| Crystal | Case | Theory | Remark | Reaction energy (each species adsorbed separately) [eV] |
|---|---|---|---|---|
| elementary step SiH<sub>4</sub>* + Cl* ⟶ SiH<sub>3</sub>* + HCl* on Cl-precovered Mo(110) at 5.3 Cl per nm² | 1.12 nm² of surface per periodic cell | optB88-vdW//rev-vdW-DF2 | not checked against measurements; the layer rearranges into a higher form than its reference, and a lower one may exist; it may split as it lands; an adsorbed state may be short-lived | 1.39 |
| reaction Ru(cymene)(chd)* → Ru(cyclo[CH2CHCHCHCHCH])(cymene)* + H* on Ru(10-11) | chd: 1,3-cyclohexadiene, cymene: p-cymene | RPBE//rev-vdW-DF2 | this method puts whole depositions too far uphill | -2.15 |